{"formula": "TlNdS₂", "sg": "R3̄m, #166", "case": "carriers: electrons", "xc": "a thermal average over PBEsol's bands (fitted to HSE06's)", "electrons' conductivity mass on HSE06's bands [mₑ]": 1.121}
{"formula": "SrAl₂C₂", "sg": "P3̄m1, #164", "case": "carriers: electrons", "xc": "a thermal average over PBEsol's bands (fitted to HSE06's)", "electrons' conductivity mass on HSE06's bands [mₑ]": 0.367}
{"formula": "aluminium monotelluride", "sg": "R3̄m, #166", "case": "carriers: electrons", "xc": "a thermal average over PBEsol's bands (fitted to HSE06's, with spin-orbit coupling)", "electrons' conductivity mass on HSE06's bands [mₑ]": 0.425}
{"formula": "BaCu₂Se₂", "sg": "I4/mmm, #139", "xc": "a thermal average over PBEsol's bands (fitted to HSE06's)", "electrons' conductivity mass on HSE06's bands [mₑ]": 0.360}
{"formula": "CdInAlTe4", "sg": "I-4", "xc": "a thermal average over PBEsol's bands (fitted to HSE06's, with spin-orbit coupling)", "electrons' conductivity mass on HSE06's bands [mₑ]": 0.419}
{"formula": "Ge₅S₆", "sg": "F4̄3m, #216", "case": "carriers: both", "xc": "a thermal average over PBEsol's bands (fitted to HSE06's)", "electrons' conductivity mass on HSE06's bands [mₑ]": 0.184}
{"formula": "BaZn2P2", "sg": "P-3m1", "case": "carriers: electrons", "xc": "a thermal average over PBEsol's bands (fitted to HSE06's)", "electrons' conductivity mass on HSE06's bands [mₑ]": 0.455}
{"formula": "Zn₂AuAlSe₄", "sg": "I4̄2m, #121", "case": "carriers: electrons", "xc": "a thermal average over PBEsol's bands (fitted to HSE06's)", "electrons' conductivity mass on HSE06's bands [mₑ]": 0.138}